Interstitial H in BiSbTe3 (P2/m) (an ordered alloy) was studied in r2SCAN+rVV10, where its closest hydrogen–antimony distance, charge state -1 equals 1.78 Å.